Computed values

Within PBEsol ΔSCF on r2SCAN geometries, interstitial H in zinc-blende ZnS (space group F-43m) (charge +1, atom: S with 1 H at 1.35 Å and 3 Zn at 2.40 to 2.41 Å, 1.3 Å from the defect) (remark: such values missed their lab check, which had only other elements) is found to have a S 2p core-level shift relative to the perfect crystal of 1.49 eV.